At the PBEsol level, CaCd2Sb2 (P-3m1) shows a bulk modulus B0 of 46 GPa. At the EAM (force field) level, Co9Pt2Pd (P4/mmm) shows a bulk modulus B0 of 188 GPa.